Computed values

| Compound | Space group | Case | Theory | Result |
|---|---|---|---|---|
| Ti$_{2}$Ni$_{3}$Cu(11$\bar{2}$0) | P$\bar{3}$m1 | 8.3 Å film | r²SCAN | E$_{vac}$ − E$_{F}$ 4.26 eV |
| Pt$_{11}$In$_{5}$ | P2/m | neutral Va$_{\mathrm{Pt}}$ center (site 3 of 7), 32-atom cell | HSE | mean density of states in a window of roughly ±0.4 eV centred on E$_{F}$ 0.315 states/eV per atom |